Simulation summary

According to RPBE, H diffusion along the coincident-site Rh(111)/TaN(0001) heterointerface (Ta-terminated, WC-type TaN) (matched at 16:13 surface cells, rotated by 13.9°, TaN strained by 1.5% and 1.5%) (remark: the same calculation in r2SCAN missed its lab check; an idealized interface) has an activation energy for migration of interstitial H along [-101] of 0.58 eV and an activation energy for migration of interstitial H along [1-21] of 0.58 eV. At the r2SCAN meta-GGA level, H diffusion along the Σ11 (113)[1-10] symmetric tilt grain boundary in bcc Mo (remark: this method missed its lab check) shows an activation energy for migration of interstitial H along [1-10] of 0.31 eV and an activation energy for migration of interstitial H along [33-2] of 1.16 eV. According to DFT (PBEsol), H diffusion along the Cu(111)/O-terminated α-quartz SiO2(0001) coincidence interface (matched at 4:1 surface cells, rotated by 0°, SiO2 strained by 2.8% and 2.8%) (remark: the same calculation in r2SCAN missed its lab check; an idealized interface) has an activation energy for migration of interstitial H along [-101] of 1.16 eV and an activation energy for migration of interstitial H along [1-21] of 1.18 eV.